Simulation summary

A (100) film of CoSe2 (about 9 Å thick) was studied in hybrid DFT (HSE06), where its electronic density of states near the Fermi level (within about 0.2 eV) equals 0.452 states/eV per atom. Within DFT (LDA), a (0001)-oriented slab of Sn3Cu2 (ca. 13 Å thick) is found to have an electronic density of states near the Fermi level (within about 0.2 eV) of 0.506 states/eV per atom.